PBE predicts that the (10-10) surface of hcp Ru (space group P63/mmc) (9.4 Å film) has an electronic density of states near the Fermi level (within about 0.2 eV) of 1.385 states/eV per atom.
r2SCAN gives TiTa2NbAl12 (space group Pmmm) an electronic density of states near the Fermi level (within about 0.4 eV) of 0.235 states/eV per atom.
LDA predicts that a Fe3MnPtNi(110) slab (space group P4mm) (7.2 Å film) (remark: doubtful) has an electronic density of states near the Fermi level (within about 0.2 eV) of 1.391 states/eV per atom, a spin polarisation in the vicinity of the Fermi level of -23.63 % and a largest single-site spin moment (m_max) of 2.954 μB.
LDA gives a Ca2N(11-20) slab (space group R-3m) (7.1 Å film) (remark: doubtful: it includes the strain energy of another functional's geometry) a surface formation energy of 0.87 J m-2.